First-principles data

| Crystal | Symmetry | System | Theory | Remark | Result |
|---|---|---|---|---|---|
| otherwise H-covered Si(110) | - | reaction H2O(g) → OH* + H* (dissociative adsorption) at two bonded surface atoms (bare Si and bare Si), 1.25 nm² cell | transition-state theory on rev-vdW-DF2//r²SCAN+rVV10 | r2SCAN+rVV10 missed its lab check on barriers | log10 of the rate in s⁻¹ per unoccupied site for gas-phase reactant at 1 Torr crossing the barrier at 400 °C 4.5; log10 of the rate in s⁻¹ per unoccupied site for gas-phase reactant at 1 Torr crossing the barrier at 600 °C 4.0; log10 of the rate in s⁻¹ per unoccupied site for gas-phase reactant at 1 Torr crossing the barrier at 800 °C 3.7; log10 of the rate in s⁻¹ per unoccupied site for gas-phase reactant at 1 Torr crossing the barrier at 1000 °C 3.5; log10 of the surface reaction rate constant in s⁻¹, starting from the adsorbed state, at 400 °C 9.8; log10 of the surface reaction rate constant in s⁻¹, starting from the adsorbed state, at 600 °C 10.5 |
| F-terminated amorphous Al2O3 (7.2 F nm⁻²) | - | reaction F* + HfCl4 → Cl* + HfFCl3, 1.11 nm² cell, gas at 10 Pa | transition-state theory on ωB97M-V//r²SCAN+rVV10 | r2SCAN+rVV10 missed its lab check on sticking probabilities; a higher saddle may lie on the way; a lower path may exist; includes a rearrangement of the surface; one patch of a glass that a learned potential made; other bonds change too; the saddle may be that of another motion; the slab has a lower form; with estimated vibrations | common logarithm of the net per-site reaction rate in s⁻¹ at 150 °C, competition from other reactions ignored -0.5; common logarithm of the net per-site reaction rate in s⁻¹ at 250 °C, competition from other reactions ignored 2.6; common logarithm of the net per-site reaction rate in s⁻¹ at 350 °C, competition from other reactions ignored 3.7; common logarithm of the net per-site reaction rate in s⁻¹ at 450 °C, competition from other reactions ignored 3.4 |
| bare, unpassivated (110) RuAl | - | Si atom (bonded to 2 Cl, and to 2 Ru of the surface) of intact adsorbed SiCl2, coverage 1.00 per nm² | r²SCAN ΔSCF on r²SCAN+rVV10 geometries | its lab check passed, but had no case like this; at best metastable, as a reacted form is lower | Si 2p3/2 XPS peak position on a Fermi-referenced binding-energy scale calibrated with one measured line 100.06 eV |
| B-substituted anatase TiO2 with 2 B on the Ti sublattice and 1 vacancy on the O sublattice per 12 f.u. | - | lowest arrangement found, stress-free, space group P1 | r²SCAN+rVV10 | not checked against measurements | mean B–X distance (X = bonded atom) 1.374 angstrom; minimum first-shell bond length R_min of B 1.335 angstrom; ECoN(B) 2.9; maximum displacement d_max of B from its ideal site 1.17 angstrom; mean Ti–X distance (X = bonded atom) 1.919 angstrom; minimum first-shell bond length R_min of Ti 1.738 angstrom |
| the gas-phase reaction TaMe → Ta + Me | - | - | a collision-limit estimate on ωB97M-V//PBE0-D3(BJ) | not checked against measurements; spin-orbit coupling is treated only roughly | log10 of the upper-bound first-order rate constant (s⁻¹) in the high-pressure limit at 200 °C -7.6; log10 of the upper-bound first-order rate constant (s⁻¹) in the high-pressure limit at 300 °C -3.6; log10 of the upper-bound first-order rate constant (s⁻¹) in the high-pressure limit at 400 °C -0.8 |
| vanadium tetrafluoride | #14 | - | rev-vdW-DF2 | has imaginary modes; open d shells are described poorly without a U; only collinear orders in a small cell were searched | net magnetic moment per f.u. 0.00 μB; site magnetic moment (max.) 0.89 μB |
| the gas-phase dissociation W(CO)5(PH3) → W(CO)4(PH3) + CO | - | - | r²SCAN-D4//ωB97X-D3(BJ) | not checked against measurements | energy required to break the bond at T = 0 K 2.10 eV |
| cubic diamond (carbon) | - | Cl on a lattice site, charge 0, spin 3/2, about C2v symmetry, nucleus: C with 4 C at 1.54 to 1.56 Å, 2.55 Å from the atom with the most spin, mean of 4 alike | r²SCAN on HSE06 geometries | the ground state is unsure; in a test radical the isotropic part was over 25% off the all-electron value | ¹³C isotropic hyperfine parameter a_iso 9.76 MHz; axial component b of the carbon-13 hyperfine tensor (A∥ = a + 2b) 0.48 MHz |
| reaction H2* + Cl* → HCl* + H* on Al-terminated θ-CuAl2(001) precovered with 9.6 Cl per nm² | - | 1.46 nm² cell | harmonic transition-state theory on rev-vdW-DF2 | this method missed its lab check on clean surfaces' barriers; the surface itself rearranges; an adsorbed state may be short-lived; the layer has a lower arrangement that the search missed; the barrier may be too high, as the path starts above the reactants' lowest state; may include a further rebuilding of the surface | log10 of the forward rate constant in site⁻¹ s⁻¹ at 200 °C and unit coverages -5.3; log10 of the forward rate constant in site⁻¹ s⁻¹ at 300 °C and unit coverages -2.7; log10 of the forward rate constant in site⁻¹ s⁻¹ at 400 °C and unit coverages -1.0 |
| (532)[-111] symmetric tilt boundary (Σ19) in a bcc iron bicrystal | - | - | r2SCAN | this method missed its lab check; r2SCAN probably overstates its magnetism; may depend on the cell's size | EGB 1.010 J/m^2; GB excess volume per unit area 0.13 angstrom |
| interstitial H in amorphous In-Ga-Zn-O with an In:Ga:Zn atomic ratio of 1:1:2 | - | charge -1, with H bonded to Zn at 1.64 Å, Zn at 1.68 Å, and 2.53 Å from the nearest O | r2SCAN | a learned potential made the glass; this method's wavenumbers just missed their lab check | frequency of the highest harmonic H mode 1719 1/cm; Bader charge on H -0.45 e |
| glassy InGaZnO4 | - | Zn atom (bonded to 4 O; 3.42 Å from the defect) at interstitial H (charge +1; as a hydroxyl; nearest metals In at 2.6 Å, In at 2.7 Å, Ga at 3.0 Å, Ga at 3.0 Å and Zn at 3.4 Å) | HSE06 on r²SCAN geometries | such values missed their lab check; a learned potential made the glass | ⁶⁷Zn C_Q 25.0 MHz |
| gas-phase dissociation InF3(py) → InF3 + pyridine | - | py: pyridine | r²SCAN-D4//ωB97X-D3(BJ) | not checked against measurements | energy required to break the bond at T = 0 K 1.61 eV |
| NH2/NH-terminated a-Si3N4 (4.3 NH2 nm⁻², 4.3 NH nm⁻²) | - | F atom (bonded to Si of the surface) of reacted MoF6 (split into F5Mo (on N) and F (on Si)), coverage 0.86 per nm² | r²SCAN ΔSCF on r²SCAN+rVV10 geometries | its lab check passed, but had no case like this; one small patch, and a learned potential made the glass; the surface is metastable, as it has a lower form; other products may be lower | EB(F 1s) (adsorbate-free surface E_vac = 0, calibrated to one experimental line) 690.24 eV |
| shorted TiN/KNbO3/TiN ferroelectric capacitor (tetragonal P4mm film, all layers (001)-oriented) | - | 17 cation planes thick, ending in NbO2, rock-salt TiN strained to fit the film, abrupt single-domain model | r²SCAN+rVV10 | not checked against measurements; the electrode is strained by up to 6.0%; carriers spilled into the film in r2SCAN+rVV10, so barriers and fields reflect a pinned band edge, not the interface | normalized out-of-plane polarization P/P_bulk in the middle of the film 86 % |
| the reaction Ru(CO)3* → Ru(CO)2* + CO* on Ru/Si-terminated CsCl-type RuSi(110) | - | - | harmonic transition-state theory on optB88-vdW//rev-vdW-DF2 | the same calculation in rev-vdW-DF2 missed its lab check on barriers | base-10 logarithm of the forward reaction rate constant in s⁻¹ at 200 °C 6.4; base-10 logarithm of the forward reaction rate constant in s⁻¹ at 300 °C 7.5; base-10 logarithm of the forward reaction rate constant in s⁻¹ at 400 °C 8.3; log10 kb (s⁻¹ per site, unit coverages) at 300 °C 5.7 |
| wurtzite gallium nitride | - | Ni replacing Ga, in its lowest form at each charge | r2SCAN | not checked against measurements | lowest eigenvalue of the elastic dipole tensor in charge state 0 (positive for lattice expansion) -0.9 eV; intermediate eigenvalue of the elastic dipole tensor in charge state 0 (positive for lattice expansion) -0.9 eV; largest eigenvalue of the defect force-dipole tensor at charge 0 (positive when the defect expands the lattice) -0.7 eV |
| reactant complex of the gas-phase reaction Al(CH3CH(CH3)O)(CH3)2 + Si(NH2)(OSiH3)3 → Al(CH3)2(NH2) + Si(OSiH3)3(OCH(CH3)2) | - | singlet; second reactant: a molecular model of an amino group on oxide; surface modeled: silicon oxynitride | ωB97M-V//ωB97X-D3(BJ) | not checked against measurements | enthalpy relative to the separated reactants at 298 K -113.6 kJ/mol |
| Tl-doped SiGe (F-43m, 6.25% of Si sites substituted, 1.5×10²¹ cm⁻³) | - | ordered alloy, periodic array of neutral dopants, at the undoped r2SCAN lattice, no spin-orbit coupling | HSE06 on r²SCAN geometries | this method missed its lab check; the mass is rough, as the band is strongly mixed | free-hole optical mass m_opt 0.355 m0; Drude plasma frequency 2.39 eV |
| the gas-phase dissociation PbI2⁺ (rearranged) → PbI + I⁺ | - | - | ωB97M-V//ωB97X-D3(BJ) | not checked against measurements | D(0 K) 3.88 eV |
| loss of I⁻ from SiHFClI on gas-phase electron attachment to leave neutral SiHFCl | - | - | PBE0-D3(BJ)//ωB97X-D3(BJ) | not checked against measurements | 0 K thermochemical threshold energy 0.25 eV |
| rhodium monotelluride | #194 | r2SCAN structure | r²SCAN+SOC + Boltzmann transport with a constant mean free path | the same calculation in r2SCAN missed its lab check; the mean Hall coefficient's sign depends on the scattering that is assumed | ordinary low-field Hall coefficient RH for B ∥ a at 295 K (negative for electrons) -0.067 ×10⁻¹⁰ m³/C; ordinary weak-field Hall coefficient at 295 K with the field along the c axis (negative for electron-like carriers) -0.547 ×10⁻¹⁰ m³/C; ordinary RH at 295 K (low-field limit, directional average, negative if electron-like) -0.227 ×10⁻¹⁰ m³/C |
| reaction CuCl* + SiH3* → Cu* + SiH3Cl* on Cu(111) | - | - | harmonic transition-state theory on optB88-vdW//rev-vdW-DF2 | the same calculation in rev-vdW-DF2 missed its lab check on barriers; the saddle is only one stage's, and another may be higher; DFT didn't follow the whole path | log10 of the forward rate constant in site⁻¹ s⁻¹ at 200 °C and unit coverages 5.3; log10 of the forward rate constant in site⁻¹ s⁻¹ at 300 °C and unit coverages 6.4; log10 of the forward rate constant in site⁻¹ s⁻¹ at 400 °C and unit coverages 7.2; log10 kb (s⁻¹ per site, unit coverages) at 300 °C 12.2 |
| amorphous Ga-Zn-O with Ga:Zn = 1:2 | - | O atom (neighbours Ga at 1.93 Å (which has 3 O), Zn at 1.99 Å (4 O), Zn at 2.00 Å (4 O), Zn at 2.08 Å (3 O); 2.46 Å from the defect) at an O vacancy holding one H (charge 0; as H on metal; the missing O was bonded to 1 Ga and 3 Zn; nearest metals Zn at 1.7 Å, Zn at 1.9 Å, Zn at 2.3 Å, Ga at 2.7 Å and Zn at 3.3 Å) | HSE06 on r²SCAN geometries | a learned potential made the glass; this form is never the stable one in HSE06 | site-projected s spin magnetisation (PAW sphere) 0.008 electrons; on-site p spin magnetisation within the PAW radius 0.056 electrons |
| gas-phase reaction Mo(CO)5 → Mo(CO)4 + CO | - | - | a collision-limit estimate on CCSD(T)//PBE0-D3(BJ) | not checked against measurements | log10 of the upper-bound first-order rate constant (s⁻¹) in the high-pressure limit at 200 °C 1.6; log10 of the upper-bound first-order rate constant (s⁻¹) in the high-pressure limit at 300 °C 4.5; log10 of the upper-bound first-order rate constant (s⁻¹) in the high-pressure limit at 400 °C 6.5 |
| amorphous In-Ga-Zn oxide (In:Ga:Zn = 3:1:1) | - | O atom (bonded to 3 In and 1 Ga; 3.62 Å from the defect) at interstitial H (charge -1; as a hydroxyl; nearest metals In at 2.5 Å, Zn at 2.7 Å, In at 2.7 Å, In at 2.8 Å and Zn at 3.1 Å) | r2SCAN | not checked against measurements; a learned potential made the glass; it may ionize in a larger cell; metals trap two of the electrons, and in HSE06 such forms are almost never as stable as charge +1; without the cell's charged background, about 0.2 eV higher per unit of positive charge; with the core hole its sign may differ | initial-state O 1s core-level shift (CLS) from the mean O binding energy in the defect-free film 0.12 eV; initial-state O 1s core-level binding energy shift relative to the same atom in the defect-free structure 0.26 eV |
| elementary step MoO2Br2* → MoO2Br* + Br* on O-covered Mo(110) with 10.7 preadsorbed O atoms per nm² | - | 1.12 nm² cell | r²SCAN+rVV10//rev-vdW-DF2 | the same calculation in rev-vdW-DF2 missed its lab check on clean surfaces' barriers; the layer has a lower arrangement that the search missed; the barrier may be too high, as the path starts above the reactants' lowest state; the layer rearranges into a higher form than its reference, and a lower one may exist | transition-state energy referenced to the vapour-phase reactant -2.81 eV; difference in gas-referenced transition-state energy between the covered and clean surfaces (covered − clean) 2.94 eV |
| electron-attachment-induced fragmentation of vapor-phase RuH2(CO) into RuH(CO)⁻ and neutral H | - | - | B2GP-PLYP-D3(BJ)//ωB97X-D3(BJ) | not checked against measurements; a ground state's spin is unsure; spin-contaminated | 0 K thermochemical threshold energy 1.84 eV |
| D88 pentatitanium trisilicide | - | (11-20) top surface, current along [0001], single crystal with fully diffuse surfaces | r²SCAN + a Boltzmann size-effect model | not checked against measurements; its bulk resistivity comes from a calculation that missed its lab check | resistivity of a 5 nm wide square wire at 295 K 43.0 μΩ cm; resistivity of a 10 nm wide square wire at 295 K 36.8 μΩ cm; resistivity of a 20 nm wide square wire at 295 K 33.5 μΩ cm |
| transfer of SiCl from adsorbed cyclo[C(CH2CH3)(SiCl)CHCHCHCH] to the (Ni,Si)-terminated (111) face of NiSi to leave an adsorbed EtCp ligand | - | - | rev-vdW-DF2 | not checked against measurements; the surface itself rearranges | surface reaction energy ΔE, each adsorbate in its own cell -0.87 eV |
| beta-gallium oxide | - | interstitial H atom neighboring Mg replacing Ga, charge 0, at a 6-fold site of Ga, C1 symmetry, local vibrational mode: the highest of 2, mainly a stretch of O-H | PBEsol at r²SCAN's lattice | rough, as the stretch pulls hard on its neighbours | harmonic vibrational frequency 3053 1/cm |
| reaction cyclo[C(CHCH3)CHCHCHCH]* → cyclo[C(CH)CHCHCHCH]* + CH3* on Ni-terminated δ-Ni2Si(100) (axes b < a < c) | - | - | r²SCAN+rVV10//rev-vdW-DF2 | not checked against measurements | surface reaction energy ΔE, each adsorbate in its own cell 0.56 eV |